First-principles data

According to DFT (PBE), the (010) surface of Cd3HgS2Se2 (Cm) (8.6 Å film) has a theoretical band gap of 1.35 eV. According to DFT (LDA), the (111) facet of L12 Ni3Fe (Pm-3m, No. 221) (6.0 Å film) has a density of states within about 0.2 eV of the Fermi energy of 0.990 states/eV per atom and a maximum atom-resolved spin moment of 2.825 Bohr magnetons. According to DFT (r2SCAN), a neutral vacancy on the arsenic sublattice (V_As) (next to 3 Al and 1 Ga) in GaAl2As3 (P3m1, No. 156) (24-atom cell) (remark: doubtful: the moment doesn't fit the electron count, so bands are partly filled on this k-mesh) has a total magnetization of the cell of 0.888 Bohr magnetons and a maximum atom-resolved spin moment of 0.058 Bohr magnetons. According to rev-vdW-DF2, antimony on the platinum site (Sb_Pt) in PtPdS4 (P2/m, No. 10) (1 in 4) has a unit-cell parameter a of 4.893 Å, a cell length b of 3.595 Å, a unit cell dimension c of 6.234 Å, an average of the 6 shortest interatomic distances from the doping site of 2.556 Å and a volume change per atom of 4.088 %. At the DFT (LDA) level, a neutral titanium-on-iridium antisite (Ti_Ir) (site 2 of 2) in Ti6Ir7Al16 (Fm-3m, No. 225) (29-atom cell) shows a density of states within about 0.4 eV of the Fermi energy of 0.602 states/eV per atom. According to r2SCAN+D3(BJ), a neutral H interstitial in 1T-TiTe2 (P-3m1) (27-atom cell) has a largest host-atom relaxation distance of 0.322 Å. According to DFT (PBEsol), the (110) facet of ScYN2 (P4/mmm, No. 123) (7.0 Å film) has a mean nearest-neighbour (NN) spacing of 2.251 Å, a geometric slab thickness excluding atomic radii of 4.740 Å and a minimum distance between any two atoms of 2.164 Å. At the DFT (PBE) level, NbW2Si6 (C2/m, No. 12) shows a unit-cell parameter a of 8.612 Å, a cell length b of 3.245 Å, a unit cell dimension c of 9.747 Å, a density of 8.277 g cm⁻³, a mean nearest-neighbour (NN) spacing of 2.643 Å and a lattice angle β of the conventional cell of 112.1 degrees. According to r2SCAN+D3(BJ)-ATM, antimony on the tungsten site (Sb_W) in HfWO4 (Cmmm, No. 65) (under -1% of biaxial strain in the (001) plane ({001} on the underlying tetragonal axes), 12.5% Sb) has a density of states within about 0.4 eV of the Fermi energy of 0.488 states/eV per atom. According to DFT (PBEsol), the (110) facet of In2Si2O7 (C2/m, No. 12) (10.4 Å film) has a surface energy γ of 0.91 J m⁻². At the PBE+D3(BJ) level, a sheet of Bi4Sb2Se3Te6 (Cm) (1 layer) shows a mean nearest-neighbour (NN) spacing of 2.986 Å, an out-of-plane distance between the outermost atoms of 7.377 Å, a unit-cell parameter a of 4.236 Å and a cell length b of 22.07 Å. At the BLYP level, the (11-20) surface of InGaAs2 (P3m1) (6.2 Å film) (remark: doubtful: it includes the strain energy of another functional's geometry) shows a surface energy γ of 0.29 J m⁻².